DFT results

| Compound | Space group | Functional | Result | experimental value |
|---|---|---|---|---|
| zincblende Si0.5Ge0.5 | - | PET-OMAD-S (machine-learned potential) | Voigt–Reuss–Hill shear modulus 46.46 GPa; Young's modulus (Voigt–Reuss–Hill average) 116.0 GPa; energy relative to the R-3m phase -3.17 meV/atom | - |
| wurtzite GaN | - | GW (G0W0@PBE) | calculated minimum direct energy gap 2.750 eV | band gap 3.36 eV (bulk) |
| MoC | P63/mmc, No. 194 | DFT-PBEsol | volume per atom 10.3 Å3/atom | - |
| HfNbCSi | R3m | SevenNet-l3i5 (machine-learned potential) | Voigt–Reuss–Hill shear modulus 81.28 GPa; Young's modulus (Voigt–Reuss–Hill average) 210.4 GPa; C11 279.1 GPa; C12 99.51 GPa; C13 129.4 GPa; C33 260.3 GPa | - |